Calculated properties

Q: What does r2SCAN+rVV10 give for C₁₀H₈CdCl₂I₂N₂ (P2₁/c)?
A: The per-atom electron population of the occupied C(2p) states is 2.8, the centroid of the occupied C 2p PDOS (E_VBM = 0) is -5.79 eV, the per-atom electron population of the occupied I(5p) states is 5.6, the centroid of the occupied I 5p PDOS (E_VBM = 0) is -1.28 eV, the per-atom electron population of the occupied Cl(3p) states is 5.1 and the centroid of the occupied Cl 3p PDOS (E_VBM = 0) is -3.78 eV.

Task: estimate the DFT (r2SCAN) result for Cu5AgAu4 (Pmmm).
Answer: per-atom electron population of the occupied Cu(3d) states 9.8, occupied Cu 3d band center relative to the Fermi level -2.54 eV, per-atom electron population of the occupied Ag(4d) states 9.8, occupied Ag 4d band center relative to the Fermi level -5.14 eV, per-atom electron population of the occupied Au(5d) states 9.7 and occupied Au 5d band center relative to the Fermi level -4.89 eV

Task: estimate the r2SCAN+rVV10 result for CrKRbS₃ (C2/c).
Answer: per-atom electron population of the occupied S(3p) states 4.8 and centroid of the occupied S 3p PDOS (E_VBM = 0) -2.23 eV

Q: What does r2SCAN+U give for CrO₉Sr₃V₂ (P3̄m1)?
A: The shortest V–O bond length is 1.86 angstrom, the shortest Cr–O bond length is 1.96 angstrom and the shortest Sr–O bond length is 2.71 angstrom.

Q: What does r2SCAN+rVV10 give for AsBr₅Pu₄ (C2/m)?
A: The atomic volume is 30 Å³/atom.

Q: What does DFT (r2SCAN) give for CN₅Zr₆ (C2/m)?
A: The per-atom electron population of the occupied Zr(4d) states is 2.5, the occupied Zr 4d band center relative to the Fermi level is -4.21 eV, the per-atom electron population of the occupied C(2p) states is 3.3, the occupied C 2p band center relative to the Fermi level is -3.86 eV, the per-atom electron population of the occupied N(2p) states is 4.2 and the occupied N 2p band center relative to the Fermi level is -5.12 eV.

Task: estimate the r2SCAN+rVV10 result for NiRhTe₄ (P2/m).
Answer: atomic volume 23 Å³/atom

Task: estimate the DFT (r2SCAN) result for Al₆Ga₅Zn (C2/m).
Answer: real part of the relative permittivity at 633 nm -62 and ε″(633 nm) 21

Q: What does DFT (r2SCAN) give for Ba₂Hg₃Sn (Cm)?
A: The N(E_F) including spin-orbit coupling is 0.43 per eV per atom.

Q: What does DFT (r2SCAN) give for AuGa₂LaPd (P4/nmm)?
A: The interband contribution to ε_2 at 0.5 eV is 74, the interband contribution to ε_2 at 0.75 eV is 78, the interband contribution to ε_2 at 1 eV is 41, the interband contribution to ε_2 at 1.25 eV is 28, the interband contribution to ε_2 at 1.5 eV is 20 and the interband contribution to ε_2 at 2 eV is 16.

Q: What does DFT (r2SCAN) give for AgAu₂BaSi (P4/mmm)?
A: The elastic tensor component C11 is 106 GPa, the elastic tensor component C12 is 53.8 GPa, the elastic tensor component C13 is 32.7 GPa, the elastic tensor component C33 is 142 GPa, the elastic tensor component C44 is 2.6 GPa and the elastic tensor component C66 is 7.6 GPa.

Q: What does DFT (r2SCAN) give for CrV₂W₂ (C2/m)?
A: The modulus of elasticity in shear is 89.8 GPa, the elastic modulus (E) is 241 GPa, the Poisson's ratio is 0.34, the mass per unit volume is 12.5 g/cc, the bulk modulus B is 259 GPa and the universal elastic anisotropy (A_U) is 0.56.

Q: What does DFT (r2SCAN) give for B₁₂CaSc (P4/mmm)?
A: The interband contribution to ε_2 at 3 eV is 6.6 and the interband contribution to ε_2 at 5 eV is 8.1.

Q: What does r2SCAN shifted to the HSE06 gap give for Al₂B₂₈Zn (P1)?
A: The theoretical offset of the absorption onset above the band gap is 0.40 eV, the photon energy at which the direct absorption coefficient reaches 10 μm⁻¹ is 2.86 eV, the α_dir(589 nm) is 5.0 per μm and the maximum theoretical PV efficiency for a 0.5-micrometer-thick absorber (direct absorption only) is 22.7 %.

Q: What does hybrid DFT (HSE06) give for C₂₀H₁₅N₃O₂ (P1̄)?
A: The theoretical minimum direct band gap is 3.27 eV and the theoretical band gap with SOC is 3.26 eV.

Task: estimate the DFT (r2SCAN) result for RbNaZrO3 (C2/c).
Answer: formation energy per atom -2.7 eV atom⁻¹